TiSi2 on AlGaSb2(001)
functional: r2SCAN with HSE06 band edges
remark: this method failed a lab check: a barrier's change between two contacts on one III–V crystal; this method failed a lab check: a barrier's change between two nitrides or other such compounds on Si or Ge
Φ_Bn: 0.38 eV
Φ_Bp: 0.47 eV

tetragonal Fe4AuAl5 [No. 123], 197Au Mössbauer spectrum
functional: r2SCAN meta-GGA
quadrupole splitting ΔE_Q of Au: -0.93 mm/s
electric field gradient V_zz at Au: -8.80 ×10²¹ V/m²
asymmetry parameter η of the Au EFG tensor: 0.00

YPtAl4Ge2 [R-3m]
functional: r2SCAN meta-GGA
electric field gradient V_zz at Pt: -2.58 ×10²¹ V/m²
asymmetry parameter η of the Pt EFG tensor: 0.00

non-crystalline Fe0.7B0.18P0.07Ta0.05
functional: r2SCAN meta-GGA
remark: a learned potential made the glass; the density missed its lab check
elastic modulus (E): 164.340 GPa
mean coordination by solid-angle shells: 12.075
mean bond length by solid-angle shells: 2.499 Å